{"formula": "(110) CoMo4Ta5 surface", "sg": "P4/mmm", "case": "9.0 Å film", "xc": "EAM (force field)", "specific surface energy [J m-2]": 2.1}
{"formula": "(100) IrTaO4 surface", "sg": "C2/m", "case": "17.8 Å film", "xc": "r²SCAN", "specific surface energy [J m-2]": 1.7}
{"formula": "(100) CoCu2Sr2O2S2 surface", "sg": "I4/mmm", "case": "7.6 Å film", "xc": "HSE12", "remark": "doubtful: it includes the strain energy of another functional's geometry", "specific surface energy [J m-2]": 0.7}
{"formula": "Sc3Ir2Ni", "sg": "P4/mmm", "case": "(101) surface, 12.0 Å film", "xc": "vdW-DF-cx", "specific surface energy [J m-2]": 2.6}
{"formula": "(101) Ti4SiBi2 surface", "sg": "I4/mcm", "case": "11.1 Å film", "xc": "HSEsol", "remark": "doubtful: it includes the strain energy of another functional's geometry", "specific surface energy [J m-2]": 1.6}
{"formula": "Mg8Rh2Au", "sg": "C2/m", "case": "(001) surface, 6.2 Å film", "xc": "BEEF-vdW", "remark": "doubtful: it includes the strain energy of another functional's geometry", "specific surface energy [J m-2]": 1.1}
{"formula": "(100) Al4Ca surface", "sg": "I4/mmm", "case": "6.4 Å film", "xc": "PBEsol", "specific surface energy [J m-2]": 1.0}
{"formula": "(010) Ag2Se surface", "sg": "Pnma", "case": "9.6 Å film", "xc": "PBEsol+D3(BJ)", "remark": "doubtful: it includes the strain energy of another functional's geometry", "specific surface energy [J m-2]": 0.6}
{"formula": "NbMo6", "sg": "R-3m", "case": "(10-11) surface, 7.6 Å film", "xc": "PBEsol", "specific surface energy [J m-2]": 3.5}
{"formula": "(11-20) Ga2In2N3As surface", "sg": "R3m", "case": "5.3 Å film", "xc": "r2SCAN+D3(BJ)-ATM", "remark": "doubtful: it includes the strain energy of another functional's geometry", "specific surface energy [J m-2]": 1.1}
{"formula": "(001) AgBa2O4 surface", "sg": "I4/mmm", "case": "12.9 Å film", "xc": "LDA", "remark": "doubtful: it includes the strain energy of another functional's geometry", "specific surface energy [J m-2]": 0.7}
{"formula": "(010) HfBaSe3 surface", "sg": "Cmcm", "case": "10.7 Å film", "xc": "WC", "remark": "doubtful: it includes the strain energy of another functional's geometry", "specific surface energy [J m-2]": 0.2}